Formula; System; Functional; Remark; CQ(⁹¹Zr) [MHz]
monoclinic zirconia; Cl_O-V_O associate, charge -2, spin 1/2, on the O site with 4 Zr at a mean 2.21 Å and the O site with 3 Zr at a mean 2.09 Å, about C1 symmetry, nucleus: Zr with 5 O at 2.13 to 2.45 Å and 1 Cl at 2.41 Å, 3.19 Å from the atom with the most spin; DD-PBE0 on HSE06 geometries; not checked against measurements; 17.9